formation of Ni(SiH$_2$Cl)Cl(PF$_3$)$_3$ from Ni(PF$_3$)$_3$ and SiH$_2$Cl$_2$ by gas-phase oxidative addition by ωB97X-D3(BJ) -> Hirshfeld charge on the Ni in the first reactant -0.19 e, Si-Cl distance (reacting bond in the second reactant) 2.04 Å, Si-Cl Mayer bond order (reacting bond in the second reactant) 1.18, Hirshfeld charge on the Si in the second reactant 0.35 e